formula & symmetry & system & theory & remark & dissolution energy of Y with elemental bulk Y and Hf as reference states [eV] \\
\hline
HfC & Fm-3m, No. 225 & substitutional Y on the Hf site & PBEsol on r2SCAN geometries & not checked against measurements & 2.14 \\